{"compound": "Ba1 Ge1 Hg1 Sr1", "space_group": "F-43m, No. 216", "method": "r2SCAN meta-GGA", "formation energy from the elements [eV/atom]": -0.6}
{"compound": "Ag1 Al1 S2", "space_group": "R3m, No. 160", "method": "DFT (PBEsol)", "Hill-averaged shear modulus G_H [GPa]": 19.93, "aggregate Young's modulus Y (VRH) [GPa]": 55.51, "ΔE relative to Ama2 [meV/atom]": -50.50, "Poisson's ratio ν_H in the Hill approximation": 0.393, "polycrystalline longitudinal elastic wave velocity v_l [km/s]": 4.954}
{"compound": "Ba2 F6 Zn1", "space_group": "I4/mmm, No. 139", "method": "r2SCAN meta-GGA", "volume per atom [Å3/atom]": 15}
{"compound": "Na1 Nb1 S2", "space_group": "P-6m2, No. 187", "system": "-3% (0001) biaxial strain", "method": "HLE17", "remark": "doubtful", "hole conductivity effective mass (directional harmonic mean) [m0]": 0.697}
{"compound": "Al1 Ga4 In1 N6", "space_group": "R3, No. 146", "system": "+1% (11-20) biaxial strain", "method": "GFN1-xTB (tight binding)", "volume per atom [Å3/atom]": 14}
{"compound": "Bi1 Ga1 In6", "space_group": "P4/mmm, No. 123", "system": "+1.5% (100) biaxial strain", "method": "DFT (PBEsol)", "density of states within about 0.2 eV of the Fermi energy [states/eV per atom]": 0.452, "avg. in-plane stress (+ = tension) [GPa]": 0.630}
{"compound": "Cu1 Ge1 P3 Si1", "space_group": "P1, No. 1", "system": "ordered, space group Cm, 71% unlike pairs", "method": "PET-MAD-S 1.6 (machine-learned potential)", "volume per atom [Å3/atom]": 18}
{"compound": "HgCd3TeSe3", "space_group": "R3m", "method": "r2SCAN meta-GGA", "electron effective mass [m0]": 0.05}